## silicon, substitutional Sn atom, uncharged defects, concentration 1×10^20 cm^-3
r²SCAN + T-matrix and Boltzmann transport results
remark: this method missed its lab check
average phonon-defect relaxation rate 1/τ at 1 THz, force-constant change only: 0.0055 ns⁻¹
average phonon-defect relaxation rate 1/τ at 1.5 THz, force-constant change only: 0.029 ns⁻¹
average phonon-defect relaxation rate 1/τ at 2 THz, force-constant change only: 0.11 ns⁻¹
average phonon-defect relaxation rate 1/τ at 3 THz, force-constant change only: 1.5 ns⁻¹
average phonon-defect relaxation rate 1/τ at 4 THz, force-constant change only: 21 ns⁻¹
average phonon-defect relaxation rate 1/τ at 6 THz, force-constant change only: 20 ns⁻¹

## gallium arsenide, substitutional Te on the As site, 1×10²⁰ cm⁻³ of defects in the +1 charge state, neglecting phonon-carrier scattering
r²SCAN + T-matrix and Boltzmann transport results
remark: this method missed its lab check on dopants that give free carriers; the defect's scattering is probably a little low
average phonon-defect relaxation rate 1/τ at 0.5 THz, force-constant change only: 0.0033 ns⁻¹
average phonon-defect relaxation rate 1/τ at 1 THz, force-constant change only: 0.076 ns⁻¹
average phonon-defect relaxation rate 1/τ at 1.5 THz, force-constant change only: 0.96 ns⁻¹
average phonon-defect relaxation rate 1/τ at 2 THz, force-constant change only: 8.4 ns⁻¹
average phonon-defect relaxation rate 1/τ at 3 THz, force-constant change only: 8.3 ns⁻¹
average phonon-defect relaxation rate 1/τ at 4 THz, force-constant change only: 1.3 ns⁻¹

## zinc-blende boron phosphide (#216), substitutional W on the B site, 1×10²⁰ cm⁻³ of defects in the -1 charge state, neglecting phonon-carrier scattering
HSE06 (partly with r²SCAN force constants) + T-matrix and Boltzmann transport results
remark: the same calculation in r2SCAN missed its lab check on dopants that give free carriers; from a small supercell, whose images affect the defect strongly
average phonon-defect relaxation rate 1/τ at 1.5 THz, force-constant change only: 0.094 ns⁻¹
average phonon-defect relaxation rate 1/τ at 2 THz, force-constant change only: 0.30 ns⁻¹
average phonon-defect relaxation rate 1/τ at 3 THz, force-constant change only: 1.6 ns⁻¹
average phonon-defect relaxation rate 1/τ at 4 THz, force-constant change only: 5.5 ns⁻¹
average phonon-defect relaxation rate 1/τ at 6 THz, force-constant change only: 110 ns⁻¹
average phonon-defect relaxation rate 1/τ at 8 THz, force-constant change only: 190 ns⁻¹

## aluminum nitride, substitutional Zr on the Al site, charge state q = 0, spin S = 1/2, defect density 1×10²⁰ cm⁻³
r²SCAN + T-matrix and Boltzmann transport results
remark: this method missed its lab check; leaves out scattering by the defect's spin or reorientation; the change in the bonds probably reaches beyond the atoms calculated; the force constants are rough
average phonon-defect relaxation rate 1/τ at 2 THz, force-constant change only: 32 ns⁻¹
average phonon-defect relaxation rate 1/τ at 3 THz, force-constant change only: 120 ns⁻¹
average phonon-defect relaxation rate 1/τ at 4 THz, force-constant change only: 54 ns⁻¹
average phonon-defect relaxation rate 1/τ at 6 THz, force-constant change only: 190 ns⁻¹
average phonon-defect relaxation rate 1/τ at 8 THz, force-constant change only: 110 ns⁻¹
average phonon-defect relaxation rate 1/τ at 12 THz, force-constant change only: 98 ns⁻¹

## 3C-silicon carbide, substitutional In on the Si site, 1×10²⁰ cm⁻³ of defects in the -1 charge state, neglecting phonon-carrier scattering
r²SCAN + T-matrix and Boltzmann transport results
remark: this method missed its lab check on dopants that give free carriers; the defect's scattering is probably a little low
average phonon-defect relaxation rate 1/τ at 2 THz, force-constant change only: 0.027 ns⁻¹
average phonon-defect relaxation rate 1/τ at 3 THz, force-constant change only: 0.15 ns⁻¹
average phonon-defect relaxation rate 1/τ at 4 THz, force-constant change only: 0.68 ns⁻¹
average phonon-defect relaxation rate 1/τ at 6 THz, force-constant change only: 11 ns⁻¹
average phonon-defect relaxation rate 1/τ at 8 THz, force-constant change only: 89 ns⁻¹
average phonon-defect relaxation rate 1/τ at 12 THz, force-constant change only: 38 ns⁻¹

## zinc-blende GeSi, substitutional C on the Ge site, ordered host, 1×10²⁰ defects per cm³ in charge state 0
HSE06 (partly with r²SCAN force constants) + T-matrix and Boltzmann transport results
remark: the same calculation in r2SCAN missed its lab check; the real, disordered material conducts heat much less well
average phonon-defect relaxation rate 1/τ at 0.5 THz, force-constant change only: 0.0015 ns⁻¹
average phonon-defect relaxation rate 1/τ at 1 THz, force-constant change only: 0.028 ns⁻¹
average phonon-defect relaxation rate 1/τ at 1.5 THz, force-constant change only: 0.21 ns⁻¹
average phonon-defect relaxation rate 1/τ at 2 THz, force-constant change only: 1.2 ns⁻¹
average phonon-defect relaxation rate 1/τ at 3 THz, force-constant change only: 22 ns⁻¹
average phonon-defect relaxation rate 1/τ at 4 THz, force-constant change only: 74 ns⁻¹

## alpha-Al2O3 (R-3c), C on O's site, charge +4, C relaxed off the site, like an interstitial beside a vacancy, no free-carrier scattering, 1e20 defects/cm³
HSE06 (partly with r²SCAN force constants) + T-matrix and Boltzmann transport results
remark: the same calculation in r2SCAN missed its lab check on dopants that give free carriers; the defect's scattering is probably a little low
average phonon-defect relaxation rate 1/τ at 2 THz, force-constant change only: 3.5 ns⁻¹
average phonon-defect relaxation rate 1/τ at 3 THz, force-constant change only: 24 ns⁻¹
average phonon-defect relaxation rate 1/τ at 4 THz, force-constant change only: 130 ns⁻¹
average phonon-defect relaxation rate 1/τ at 6 THz, force-constant change only: 370 ns⁻¹
average phonon-defect relaxation rate 1/τ at 8 THz, force-constant change only: 320 ns⁻¹
average phonon-defect relaxation rate 1/τ at 12 THz, force-constant change only: 300 ns⁻¹

## indium phosphide, substitutional Au on the In site, neutral charge state, spin moment 2 μB, defect density 1×10²⁰ cm⁻³
PBEsol (partly with r²SCAN force constants) + T-matrix and Boltzmann transport results
remark: the same calculation in r2SCAN missed its lab check; leaves out scattering by the defect's spin or reorientation; from a small supercell, whose images affect the defect strongly; sensitive to a small gap between the defect's levels
average phonon-defect relaxation rate 1/τ at 0.5 THz, force-constant change only: 1.3 ns⁻¹
average phonon-defect relaxation rate 1/τ at 1 THz, force-constant change only: 93 ns⁻¹
average phonon-defect relaxation rate 1/τ at 1.5 THz, force-constant change only: 58 ns⁻¹
average phonon-defect relaxation rate 1/τ at 2 THz, force-constant change only: 65 ns⁻¹
average phonon-defect relaxation rate 1/τ at 3 THz, force-constant change only: 6.0 ns⁻¹

## carbon (#227), substitutional Te atom, 1×10²⁰ cm⁻³ of defects in the +2 charge state, neglecting phonon-carrier scattering
HSE06 (partly with r²SCAN force constants) + T-matrix and Boltzmann transport results
remark: the same calculation in r2SCAN missed its lab check on dopants that give free carriers; from a small supercell, whose images affect the defect strongly
average phonon-defect relaxation rate 1/τ at 4 THz, force-constant change only: 0.19 ns⁻¹
average phonon-defect relaxation rate 1/τ at 6 THz, force-constant change only: 1.0 ns⁻¹
average phonon-defect relaxation rate 1/τ at 8 THz, force-constant change only: 3.7 ns⁻¹
average phonon-defect relaxation rate 1/τ at 12 THz, force-constant change only: 29 ns⁻¹
average phonon-defect relaxation rate 1/τ at 16 THz, force-constant change only: 160 ns⁻¹
average phonon-defect relaxation rate 1/τ at 24 THz, force-constant change only: 96 ns⁻¹

## bixbyite In2O3 (Ia-3), V on In's site, C2-symmetric In site, charge +2, no free-carrier scattering, 1e20 defects/cm³
r²SCAN + T-matrix and Boltzmann transport results
remark: this method missed its lab check on dopants that give free carriers; the defect's scattering is probably a little low
average phonon-defect relaxation rate 1/τ at 0.5 THz, force-constant change only: 0.051 ns⁻¹
average phonon-defect relaxation rate 1/τ at 1 THz, force-constant change only: 0.78 ns⁻¹
average phonon-defect relaxation rate 1/τ at 1.5 THz, force-constant change only: 4.2 ns⁻¹
average phonon-defect relaxation rate 1/τ at 2 THz, force-constant change only: 16 ns⁻¹
average phonon-defect relaxation rate 1/τ at 3 THz, force-constant change only: 97 ns⁻¹
average phonon-defect relaxation rate 1/τ at 4 THz, force-constant change only: 99 ns⁻¹

## gallium nitride, substitutional Ni on the Ga site, neutral charge state, spin moment 3 μB, defect density 1×10²⁰ cm⁻³
HSE06 (partly with r²SCAN force constants) + T-matrix and Boltzmann transport results
remark: the same calculation in r2SCAN missed its lab check; leaves out scattering by the defect's spin or reorientation
average phonon-defect relaxation rate 1/τ at 1 THz, force-constant change only: 0.0037 ns⁻¹
average phonon-defect relaxation rate 1/τ at 1.5 THz, force-constant change only: 0.020 ns⁻¹
average phonon-defect relaxation rate 1/τ at 2 THz, force-constant change only: 0.065 ns⁻¹
average phonon-defect relaxation rate 1/τ at 3 THz, force-constant change only: 0.35 ns⁻¹
average phonon-defect relaxation rate 1/τ at 4 THz, force-constant change only: 1.5 ns⁻¹
average phonon-defect relaxation rate 1/τ at 6 THz, force-constant change only: 6.3 ns⁻¹

## diamond-cubic Ge (Fd-3m), Cu on Ge's site, charge -3, no free-carrier scattering, 1e20 defects/cm³
r²SCAN + T-matrix and Boltzmann transport results
remark: this method missed its lab check on dopants that give free carriers; sensitive to a small gap between the defect's levels
average phonon-defect relaxation rate 1/τ at 0.5 THz, force-constant change only: 0.059 ns⁻¹
average phonon-defect relaxation rate 1/τ at 1 THz, force-constant change only: 1.1 ns⁻¹
average phonon-defect relaxation rate 1/τ at 1.5 THz, force-constant change only: 8.7 ns⁻¹
average phonon-defect relaxation rate 1/τ at 2 THz, force-constant change only: 73 ns⁻¹
average phonon-defect relaxation rate 1/τ at 3 THz, force-constant change only: 50 ns⁻¹
average phonon-defect relaxation rate 1/τ at 4 THz, force-constant change only: 10 ns⁻¹

## cubic BAs (F-43m), Si on B's site, charge +1, no free-carrier scattering, 1e20 defects/cm³
r²SCAN + T-matrix and Boltzmann transport results
remark: this method missed its lab check on dopants that give free carriers
average phonon-defect relaxation rate 1/τ at 1.5 THz, force-constant change only: 0.036 ns⁻¹
average phonon-defect relaxation rate 1/τ at 2 THz, force-constant change only: 0.13 ns⁻¹
average phonon-defect relaxation rate 1/τ at 3 THz, force-constant change only: 0.97 ns⁻¹
average phonon-defect relaxation rate 1/τ at 4 THz, force-constant change only: 8.8 ns⁻¹
average phonon-defect relaxation rate 1/τ at 6 THz, force-constant change only: 35 ns⁻¹
average phonon-defect relaxation rate 1/τ at 8 THz, force-constant change only: 13 ns⁻¹

## aluminum arsenide, Si interstitial defect, 1×10²⁰ cm⁻³ of defects in the +2 charge state, neglecting phonon-carrier scattering
r²SCAN + T-matrix and Boltzmann transport results
remark: this method missed its lab check on dopants that give free carriers; the defect's scattering is probably a little low
average phonon-defect relaxation rate 1/τ at 0.5 THz, force-constant change only: 0.046 ns⁻¹
average phonon-defect relaxation rate 1/τ at 1 THz, force-constant change only: 1.2 ns⁻¹
average phonon-defect relaxation rate 1/τ at 1.5 THz, force-constant change only: 28 ns⁻¹
average phonon-defect relaxation rate 1/τ at 2 THz, force-constant change only: 190 ns⁻¹
average phonon-defect relaxation rate 1/τ at 3 THz, force-constant change only: 89 ns⁻¹
average phonon-defect relaxation rate 1/τ at 4 THz, force-constant change only: 73 ns⁻¹

## zinc oxide, substitutional Er on the Zn site, 1×10²⁰ cm⁻³ of defects in the +1 charge state, neglecting phonon-carrier scattering
r²SCAN + T-matrix and Boltzmann transport results
remark: this method missed its lab check on dopants that give free carriers; the defect's scattering is probably a little low; the longest shear waves are probably too slow
average phonon-defect relaxation rate 1/τ at 0.5 THz, force-constant change only: 0.65 ns⁻¹
average phonon-defect relaxation rate 1/τ at 1 THz, force-constant change only: 9.3 ns⁻¹

## indium gallium zinc oxide (#160), substitutional Si on the Ga site, ordered cell, defect charge +1, defect density 1e20 cm⁻³, scattering by free carriers not included
r²SCAN + T-matrix and Boltzmann transport results
remark: this method missed its lab check on dopants that give free carriers; the defect's scattering is probably a little low; the real, disordered material conducts heat much less well
average phonon-defect relaxation rate 1/τ at 0.5 THz, force-constant change only: 0.0029 ns⁻¹
average phonon-defect relaxation rate 1/τ at 1 THz, force-constant change only: 0.043 ns⁻¹
average phonon-defect relaxation rate 1/τ at 1.5 THz, force-constant change only: 0.22 ns⁻¹
average phonon-defect relaxation rate 1/τ at 2 THz, force-constant change only: 0.97 ns⁻¹
average phonon-defect relaxation rate 1/τ at 3 THz, force-constant change only: 25 ns⁻¹
average phonon-defect relaxation rate 1/τ at 4 THz, force-constant change only: 9.7 ns⁻¹

## zinc-blende GaSb (F-43m), Sn on Ga's site, charge +1, no free-carrier scattering, 1e20 defects/cm³
r²SCAN + T-matrix and Boltzmann transport results
remark: this method missed its lab check on dopants that give free carriers; the defect's scattering is probably a little low
average phonon-defect relaxation rate 1/τ at 0.5 THz, force-constant change only: 0.0046 ns⁻¹
average phonon-defect relaxation rate 1/τ at 1 THz, force-constant change only: 0.11 ns⁻¹
average phonon-defect relaxation rate 1/τ at 1.5 THz, force-constant change only: 3.0 ns⁻¹
average phonon-defect relaxation rate 1/τ at 2 THz, force-constant change only: 7.5 ns⁻¹
average phonon-defect relaxation rate 1/τ at 3 THz, force-constant change only: 0.27 ns⁻¹

## c-boron nitride, substitutional Mg on the B site, 1 × 10^20 defects per cm^3, each with charge +1 and 2 unpaired electrons, no phonon scattering by free carriers
HSE06 (partly with r²SCAN force constants) + T-matrix and Boltzmann transport results
remark: the same calculation in r2SCAN missed its lab check on dopants that give free carriers; the defect's scattering is probably a little low; leaves out scattering by the defect's spin or reorientation; rough, as its spin state depends on the k-points
average phonon-defect relaxation rate 1/τ at 3 THz, force-constant change only: 0.40 ns⁻¹
average phonon-defect relaxation rate 1/τ at 4 THz, force-constant change only: 1.4 ns⁻¹
average phonon-defect relaxation rate 1/τ at 6 THz, force-constant change only: 9.5 ns⁻¹
average phonon-defect relaxation rate 1/τ at 8 THz, force-constant change only: 56 ns⁻¹
average phonon-defect relaxation rate 1/τ at 12 THz, force-constant change only: 230 ns⁻¹
average phonon-defect relaxation rate 1/τ at 16 THz, force-constant change only: 130 ns⁻¹

## wurtzite beryllium oxide, substitutional C on the Be site, q = -4, C relaxed into a vacancy–C_i-like complex, phonon–electron scattering omitted, n_def = 1 × 10^20 cm^-3
PBEsol (partly with r²SCAN force constants) + T-matrix and Boltzmann transport results
remark: the same calculation in r2SCAN missed its lab check on dopants that give free carriers; the defect's scattering is probably a little low
average phonon-defect relaxation rate 1/τ at 3 THz, force-constant change only: 14 ns⁻¹
average phonon-defect relaxation rate 1/τ at 4 THz, force-constant change only: 68 ns⁻¹
average phonon-defect relaxation rate 1/τ at 6 THz, force-constant change only: 280 ns⁻¹
average phonon-defect relaxation rate 1/τ at 8 THz, force-constant change only: 310 ns⁻¹
average phonon-defect relaxation rate 1/τ at 12 THz, force-constant change only: 280 ns⁻¹
average phonon-defect relaxation rate 1/τ at 16 THz, force-constant change only: 340 ns⁻¹

## gallium phosphide, substitutional N on the P site, uncharged defects, concentration 1×10^20 cm^-3
PBEsol (partly with r²SCAN force constants) + T-matrix and Boltzmann transport results
remark: the same calculation in r2SCAN missed its lab check
average phonon-defect relaxation rate 1/τ at 0.5 THz, force-constant change only: 0.0015 ns⁻¹
average phonon-defect relaxation rate 1/τ at 1 THz, force-constant change only: 0.036 ns⁻¹
average phonon-defect relaxation rate 1/τ at 1.5 THz, force-constant change only: 0.35 ns⁻¹
average phonon-defect relaxation rate 1/τ at 2 THz, force-constant change only: 2.4 ns⁻¹
average phonon-defect relaxation rate 1/τ at 3 THz, force-constant change only: 47 ns⁻¹

## alpha-gallium oxide, substitutional As on the Ga site, uncharged defects, concentration 1×10^20 cm^-3
HSE06 (partly with r²SCAN force constants) + T-matrix and Boltzmann transport results
remark: the same calculation in r2SCAN missed its lab check
average phonon-defect relaxation rate 1/τ at 1.5 THz, force-constant change only: 3.5 ns⁻¹
average phonon-defect relaxation rate 1/τ at 2 THz, force-constant change only: 24 ns⁻¹
average phonon-defect relaxation rate 1/τ at 3 THz, force-constant change only: 88 ns⁻¹
average phonon-defect relaxation rate 1/τ at 4 THz, force-constant change only: 79 ns⁻¹
average phonon-defect relaxation rate 1/τ at 6 THz, force-constant change only: 41 ns⁻¹
average phonon-defect relaxation rate 1/τ at 8 THz, force-constant change only: 67 ns⁻¹

## zinc-blende aluminum phosphide (#216), substitutional Na on the Al site, 1×10²⁰ cm⁻³ of defects in the -2 charge state, neglecting phonon-carrier scattering
PBEsol (partly with r²SCAN force constants) + T-matrix and Boltzmann transport results
remark: the same calculation in r2SCAN missed its lab check on dopants that give free carriers; the defect's scattering is probably a little low
average phonon-defect relaxation rate 1/τ at 1 THz, force-constant change only: 0.51 ns⁻¹
average phonon-defect relaxation rate 1/τ at 1.5 THz, force-constant change only: 5.1 ns⁻¹
average phonon-defect relaxation rate 1/τ at 2 THz, force-constant change only: 310 ns⁻¹
average phonon-defect relaxation rate 1/τ at 3 THz, force-constant change only: 100 ns⁻¹
average phonon-defect relaxation rate 1/τ at 4 THz, force-constant change only: 99 ns⁻¹
average phonon-defect relaxation rate 1/τ at 6 THz, force-constant change only: 83 ns⁻¹

## tetragonal rutile tin dioxide, substitutional Mg on the Sn site, 1×10²⁰ cm⁻³ of defects in the -2 charge state, neglecting phonon-carrier scattering
HSE06 (partly with r²SCAN force constants) + T-matrix and Boltzmann transport results
remark: the same calculation in r2SCAN missed its lab check on dopants that give free carriers; the defect's scattering is probably a little low
average phonon-defect relaxation rate 1/τ at 1.5 THz, force-constant change only: 0.48 ns⁻¹
average phonon-defect relaxation rate 1/τ at 2 THz, force-constant change only: 1.7 ns⁻¹
average phonon-defect relaxation rate 1/τ at 3 THz, force-constant change only: 23 ns⁻¹
average phonon-defect relaxation rate 1/τ at 4 THz, force-constant change only: 58 ns⁻¹
average phonon-defect relaxation rate 1/τ at 6 THz, force-constant change only: 77 ns⁻¹
average phonon-defect relaxation rate 1/τ at 8 THz, force-constant change only: 79 ns⁻¹